Computed values

gas-phase dissociative electron attachment e⁻ + Ru(allyl)Br(CO)2 → Ru(allyl)(CO)2⁻ + Br
functional: r2SCAN-D4//ωB97X-D3(BJ)
remark: not checked against measurements
thermochemical threshold at 0 K: 0.94 eV

elemental rhodium (Fm-3m, #225), free-standing (111) nanofilm (thickness 1.76 nm), 8 atomic layers thick, top surface covered by an ordered fluorine overlayer at 8 atoms nm⁻²
functional: r2SCAN meta-GGA
DOS at E_F per conductor atom: 1.40 states/(eV atom)

amorphous InGaZnO4, O atom (bonded to 3 In; 2.88 Å from the defect) at an O vacancy holding one H (charge +1; as H on metal; the missing O was bonded to 3 In and 1 Ga; nearest metals Ga at 1.9 Å, In at 2.2 Å, In at 2.4 Å, In at 2.6 Å and Ga at 3.6 Å)
functional: LAK on r2SCAN geometries
remark: such values missed their lab check; a learned potential made the glass
C_Q(¹⁷O): 3.78 MHz

titanium disilicide (Fddd, #70), free-standing (010) nanofilm (thickness 1.24 nm), a < b < c setting, 18 atomic planes, Si-terminated top and bottom, as-cut spacing of 0.72 Å to the next Ti plane, 300 K, I ∥ [10-1]
functional: PBEsol on rescaled r2SCAN geometries
remark: not checked against measurements
ballistic conductance per unit width G/W: 7.32 G₀/nm
area-normalized ballistic conductance: 0.461 ×10¹⁵ S/m²
Sharvin conductance per unit area relative to the bulk value: 0.787
conductivity normalised by its bulk value at the same constant τ: 0.549

zirconium disilicide (Cmcm, #63), (010) slab, outer planes as cut: Zr/Si2/Zr/Si at depths of 0.0/2.1/4.3/5.0 Å, axes: 3.7 × 14.8 × 3.7 Å
functional: optB88-vdW//rev-vdW-DF2
remark: not checked against measurements
WF: 3.81 eV
experiment: ZrSi2 (Cmcm): work function = 3.9 eV

Al atom inserted into amorphous GeO2, q = +2 e, Fermi level in mid-gap, arithmetic mean over the global-minimum sites of the cells
functional: r2SCAN meta-GGA
remark: not checked against measurements; a learned potential made the glass
incorporation energy with respect to bulk Al: -2.80 eV
E_sol (ref. free Al atom): -6.39 eV

Ru(0001), with a quarter layer of O in hcp hollows (2×2), C atom (bonded to H, 2 C and Co; one of 9 alike) of intact adsorbed CoCp2, coverage 0.99 per nm²
functional: RPBE ΔSCF on r2SCAN+rVV10 geometries
remark: its lab check passed, but had no case like this; the hole is probably overscreened in this small cell
C 1s core-level binding energy (CLBE, Fermi-level reference, aligned to one measured peak): 285.29 eV

Er-substituted polar orthorhombic Hf0.5Zr0.5O2 with Er on 6.25% of cation sites and 1.56% of the O sites vacant to compensate it, (111) film, 0% biaxial strain, Hf15Zr15Er2O63 SQS cell, single domain, axis 1 = long axis, axis 3 ∥ P (fluorite reference)
functional: r2SCAN meta-GGA
remark: not checked against measurements
elastic modulus C11: 357 GPa
elastic modulus C22: 387 GPa
elastic modulus C33: 386 GPa
elastic modulus C23: 128 GPa
elastic modulus C13: 109 GPa
elastic modulus C12: 141 GPa

one Rh atom on free-standing single-layer h-BN with a one-ring hole of six atoms, mono-H-terminated at its 6 rim atoms, at the transition state for crossing the sheet
functional: r2SCAN+rVV10
distance of the atom from the monolayer mid-plane: 1.61 angstrom
net atomic charge of Rh from Bader analysis: 0.12 e
Hirshfeld moment on Rh: 0.90 μ_B
total spin moment M_tot: 1 μ_B
shortest Rh–B interatomic distance: 2.21 angstrom
shortest Rh–N interatomic distance: 2.28 angstrom

clean W(110) surface, tricarbonyl(trimethylenemethane)ruthenium adsorbed on a full inhibitor layer of aniline (bound by aniline → C6H6N* + ½ H2; 2.0 per nm²), cell footprint 1.48 nm²
functional: transition-state theory on rev-vdW-DF2//r2SCAN+rVV10
remark: not checked against measurements; the adsorbed molecule has taken so much charge that it has all but reacted; with estimated vibrations
Arrhenius activation energy E_a,des for desorption of the intact molecule, T = 250 °C: 4.72 eV
lg(k_des/s⁻¹), molecular desorption, T = 150 °C: -35.9
lg(k_des/s⁻¹), molecular desorption, T = 250 °C: -25.1
lg(k_des/s⁻¹), molecular desorption, T = 350 °C: -17.8

polar orthorhombic HfO2 with Si substituting for 6.25% of the cations, (111) epitaxial film, biaxial strain of +1%, alloy modelled by one Hf30Si2O64 SQS, spatially uniform switching via a tetragonal structure
functional: r2SCAN+rVV10
remark: the tetragonal structure is distorted
V‡ per cation site: 33.31 Å^3
calculated E_gap (at the transition state): 4.89 eV

Ni2Al3 (P-3m1, #164), W atom occupying an Al lattice site, aluminum site, Wyckoff 1a
functional: r2SCAN + defect scattering theory
remark: not checked against measurements
average residual resistivity per at.% over crystal directions, dilute limit: 37.3 μΩ cm per at.%
dρ_0,a/dc (c → 0): 28.4 μΩ cm per at.%
residual resistivity increase per at.% of defects along [001], dilute limit: 55.1 μΩ cm per at.%

clean Cu(111) surface, surface Cu atom (bonded to 9 Cu, and to Cl of the adsorbate; 0.1 Å above the adsorbate-free surface's top heavy atom; one of 3 alike) beside intact adsorbed TaCl5, adsorbed at an areal density of 1.14/nm²
functional: r2SCAN on r2SCAN+rVV10 geometries
net Bader charge of the copper atom in the ground state: 0.11 e
Cu Bader charge (core-hole state, incl. hole charge): 0.62 e
initial-state ΔBE(Cu 2p3/2) range across like atoms (max − min): 0.11 eV

gaseous Ni(acac)2, acac: acetylacetonate
functional: ωB97M-V//ωB97X-D3(BJ)
remark: a ground state's spin is unsure
singlet–triplet energy difference (singlet minus triplet): 2.5 kJ/mol

Mo(NH2)(HI)I2 adsorbed on the Mo/N-terminated (001) surface of β-Mo2N
functional: rev-vdW-DF2
remark: close to its periodic image, so may depend on the cell's size; some starts fell apart, so it may be short-lived
net QTAIM charge on the adsorbate: -0.71 e
work function change upon adsorption at one adsorbate per 1.08 nm²: -0.18 eV
upper end of the adsorbate's harmonic vibrational spectrum: 3420 1/cm

WC (P-6m2), H trapped at a vacancy of C, H next to 6 W and 8 C, including the vacancy's formation, H taken from H2 gas, removed C referred to the pure element
functional: r2SCAN meta-GGA
remark: not checked against measurements
heat of solution without zero-point correction: 2.90 eV
E_sol (with ZPE): 2.87 eV